- HfZrO4 (HZO) (space group Cmmm, orthorhombic), Ag_Zr: DD-RSH-CAM (remark: less sure for a partly filled d or f shell; a charge may not be stable) transition level above valence band (+1/0) 1.19 eV, transition level below conduction band (+1/0) 5.33 eV, transition level above valence band (0/-1) 1.27 eV, transition level below conduction band (0/-1) 5.25 eV
- zinc-blende InP (space group F-43m), S on P's site next to a vacancy of In, in its lowest form at each charge: r2SCAN transition level above valence band (-1/-2) 0.48 eV, pressure coefficient of the transition level's height above the valence band (-1/-2) -23 meV/GPa, pressure coefficient of the transition level's depth below the conduction band (-1/-2) 108 meV/GPa
- cubic MgZn3Se4 (space group P-43m, cubic), Nb_Mg, atomically ordered alloy: DD-RSH-CAM (remark: less sure for a partly filled d or f shell) transition level above valence band (+3/+2) 0.34 eV, transition level below conduction band (+3/+2) 3.03 eV, transition level above valence band (+2/+1) 0.82 eV, transition level below conduction band (+2/+1) 2.55 eV, transition level above valence band (+1/0) 2.76 eV, transition level below conduction band (+1/0) 0.61 eV
- Cd on B's site in free-standing monolayer h-BN: HSE06 (remark: a charge is only barely stable; such values missed their lab check) transition level above valence band (+1/0) 0.11 eV, transition level relative to the vacuum level (+1/0) -6.45 eV